Formula; Case; Method; Remark; ΔBE(Hf 4f7/2) vs. the substrate peak [eV]; Hf 4f7/2 CLS in the initial-state approximation, relative to the substrate peak [eV]; Hf 4f7/2 XPS shift due to final-state effects, measured from the substrate's own peak [eV]
amorphous HfO2 with 6.7 F atoms/nm²; "surface Hf atom (bonded to 4 O and 2 F, and to O of the adsorbate; 3.3 Å below the adsorbate-free surface's top heavy atom) beside intact adsorbed hexafluoroacetylacetone (enol), surface concentration Γ = 0.84 nm⁻²"; r²SCAN ΔSCF on r²SCAN+rVV10 geometries; "its lab check passed, but had no case like this; one small patch, and a learned potential made the glass; the surface is metastable, as it has a lower form; a bond of the surface opens; less sure for a transition metal in a compound"; 0.91; 0.80; 0.11